DFT (PBEsol) predicts that scandium rhodium selenide (ScRhSe) [F-43m] (same cell size and shape as ScRhTe) has a computed energy gap of 0.0 eV.

HSE06 hybrid DFT gives platinum diboride (PtB$_2$) [Pmmn] a computed energy gap of 0.0 eV.